Calculated properties

r²SCAN+rVV10 gives Rb2SnTe4 [P21/c] a magnetization M of 0.0 μB per atom.
HSE06 hybrid DFT predicts that Be2GeSiAs4 [I-4] has a magnetization M of 0.0 μB per atom.
rev-vdW-DF2 predicts that Pb4Sb3 [R-3m] has a magnetization M of 0.0 μB per atom.
r2SCAN meta-GGA predicts that WTiSi4 [F222] has a magnetization M of 0.0 μB per atom.